First-principles data

* isolated neutral Ga–Te diatomic system, lowest electronic state found, relative to the separate atoms: scalar-relativistic LDA (remark: not checked against measurements) pair interaction energy at an interatomic distance of 1.4 Å 26.89 eV, pair interaction energy at an interatomic distance of 1.5 Å 16.32 eV, pair interaction energy at an interatomic distance of 1.6 Å 9.209 eV, pair interaction energy at an interatomic distance of 1.8 Å 1.223 eV, pair interaction energy at an interatomic distance of 2 Å -2.208 eV, pair interaction energy at an interatomic distance of 2.2 Å -3.451 eV
* isolated neutral He–Mg diatomic system, lowest electronic state found, relative to the separate atoms: scalar-relativistic CCSD(T) (remark: not checked against measurements) pair interaction energy at an interatomic distance of 0.05 Å 5043.7 eV, pair interaction energy at an interatomic distance of 0.07 Å 3250.2 eV, pair interaction energy at an interatomic distance of 0.1 Å 1967.6 eV, pair interaction energy at an interatomic distance of 0.125 Å 1396.6 eV, pair interaction energy at an interatomic distance of 0.15 Å 1032.5 eV, pair interaction energy at an interatomic distance of 0.2 Å 612.9 eV
* isolated neutral Cs–Ir diatomic system, lowest electronic state found, relative to the separate atoms: scalar-relativistic MP2 (remark: not checked against measurements; lacks spin-orbit coupling, which matters here) pair interaction energy at an interatomic distance of 2 Å -0.269 eV, pair interaction energy at an interatomic distance of 2.2 Å -1.602 eV, pair interaction energy at an interatomic distance of 2.4 Å -1.744 eV
* isolated neutral Si–Sr diatomic system, lowest electronic state found, relative to the separate atoms: scalar-relativistic LDA (remark: not checked against measurements) pair interaction energy at an interatomic distance of 0.2 Å 9947.4 eV, pair interaction energy at an interatomic distance of 0.25 Å 6138.3 eV, pair interaction energy at an interatomic distance of 0.3 Å 3992.9 eV, pair interaction energy at an interatomic distance of 0.35 Å 2736.0 eV, pair interaction energy at an interatomic distance of 0.4 Å 1963.3 eV, pair interaction energy at an interatomic distance of 0.45 Å 1454.1 eV
* isolated neutral K–Y diatomic system, lowest electronic state found, relative to the separate atoms: scalar-relativistic LDA (remark: not checked against measurements) pair interaction energy at an interatomic distance of 0.6 Å 780.3 eV, pair interaction energy at an interatomic distance of 0.7 Å 488.5 eV, pair interaction energy at an interatomic distance of 0.8 Å 315.1 eV, pair interaction energy at an interatomic distance of 0.9 Å 204.9 eV, pair interaction energy at an interatomic distance of 1 Å 135.0 eV, pair interaction energy at an interatomic distance of 1.1 Å 91.77 eV
* isolated neutral As–Rh diatomic system, lowest electronic state found, relative to the separate atoms: scalar-relativistic PBE0 (remark: not checked against measurements) pair interaction energy at an interatomic distance of 0.7 Å 683.8 eV, pair interaction energy at an interatomic distance of 0.8 Å 419.7 eV, pair interaction energy at an interatomic distance of 0.9 Å 263.5 eV, pair interaction energy at an interatomic distance of 1 Å 165.5 eV, pair interaction energy at an interatomic distance of 1.1 Å 102.3 eV, pair interaction energy at an interatomic distance of 1.2 Å 62.23 eV
* isolated neutral Cl–Br diatomic system, lowest electronic state found, relative to the separate atoms: scalar-relativistic LDA (remark: not checked against measurements) pair interaction energy at an interatomic distance of 0.5 Å 1162.8 eV, pair interaction energy at an interatomic distance of 0.6 Å 644.6 eV, pair interaction energy at an interatomic distance of 0.7 Å 390.3 eV, pair interaction energy at an interatomic distance of 0.8 Å 252.2 eV, pair interaction energy at an interatomic distance of 0.9 Å 166.3 eV, pair interaction energy at an interatomic distance of 1 Å 109.0 eV
* an isolated pair of neutral Hf and Ta atoms, lowest electronic state found, relative to the separate atoms: scalar-relativistic LDA (remark: not checked against measurements) pair interaction energy at an interatomic distance of 0.4 Å 9967.7 eV, pair interaction energy at an interatomic distance of 0.45 Å 6935.3 eV, pair interaction energy at an interatomic distance of 0.5 Å 4885.2 eV, pair interaction energy at an interatomic distance of 0.6 Å 2488.3 eV, pair interaction energy at an interatomic distance of 0.7 Å 1325.0 eV, pair interaction energy at an interatomic distance of 0.8 Å 743.2 eV
* an isolated pair of neutral Co atoms, lowest electronic state found, relative to the separate atoms: scalar-relativistic MP2 (remark: not checked against measurements) pair interaction energy at an interatomic distance of 0.6 Å 588.7 eV, pair interaction energy at an interatomic distance of 0.7 Å 321.6 eV, pair interaction energy at an interatomic distance of 0.8 Å 183.8 eV, pair interaction energy at an interatomic distance of 0.9 Å 105.6 eV, pair interaction energy at an interatomic distance of 1 Å 59.37 eV, pair interaction energy at an interatomic distance of 2 Å -0.975 eV
* an isolated pair of neutral Na and Sb atoms, lowest electronic state found, relative to the separate atoms: scalar-relativistic PBE0 (remark: not checked against measurements) pair interaction energy at an interatomic distance of 1.8 Å 5.023 eV, pair interaction energy at an interatomic distance of 2 Å 2.262 eV, pair interaction energy at an interatomic distance of 2.2 Å 0.474 eV, pair interaction energy at an interatomic distance of 2.4 Å -0.531 eV, pair interaction energy at an interatomic distance of 2.6 Å -1.026 eV
* isolated neutral Zn–La diatomic system, lowest electronic state found, relative to the separate atoms: scalar-relativistic LDA (remark: not checked against measurements) pair interaction energy at an interatomic distance of 0.3 Å 9963.0 eV, pair interaction energy at an interatomic distance of 0.35 Å 6715.9 eV, pair interaction energy at an interatomic distance of 0.4 Å 4670.9 eV, pair interaction energy at an interatomic distance of 0.45 Å 3266.2 eV, pair interaction energy at an interatomic distance of 0.5 Å 2345.0 eV, pair interaction energy at an interatomic distance of 0.6 Å 1302.2 eV
* an isolated pair of neutral Nb and Cs atoms, lowest electronic state found, relative to the separate atoms: scalar-relativistic CCSD(T) (remark: not checked against measurements) pair interaction energy at an interatomic distance of 1.4 Å 60.45 eV, pair interaction energy at an interatomic distance of 1.5 Å 40.80 eV, pair interaction energy at an interatomic distance of 1.6 Å 27.50 eV, pair interaction energy at an interatomic distance of 1.8 Å 12.19 eV, pair interaction energy at an interatomic distance of 2.6 Å -0.153 eV